Calculated properties

Crystal & Symmetry & Theory & Atomic volume [A^3/atom] \\
\hline
tetragonal BaZn$_2$GeAs & No. 107 & PBEsol & 21.5 \\
CaMgGa3 & I-4m2 & HSE12 & 20.9 \\